DFT results

Calculations on the reaction GaCl3(g) + H* → GaCl2* + HCl(g) (exchange with a surface group; the two bonds swap partners) at a surface Si atom on H-covered Si(110) (surface cell area 1.25 nm²) with transition-state theory on r²SCAN+rVV10 (remark: not checked against measurements; a higher saddle may lie on the way; other bonds change too) yield a log10 of the rate of crossing the barrier in s⁻¹ (from the gas at 1 Torr, per free site, 400 °C) of -4.6, a log10 of the rate of crossing the barrier in s⁻¹ (from the gas at 1 Torr, per free site, 600 °C) of -3.0, a log10 of the rate of crossing the barrier in s⁻¹ (from the gas at 1 Torr, per free site, 800 °C) of -1.9, a log10 of the rate of crossing the barrier in s⁻¹ (from the gas at 1 Torr, per free site, 1000 °C) of -1.2, a log10 of the rate constant of crossing the barrier in s⁻¹ (from the adsorbed state, 400 °C) of 2.6 and a log10 of the rate constant of crossing the barrier in s⁻¹ (from the adsorbed state, 600 °C) of 5.0.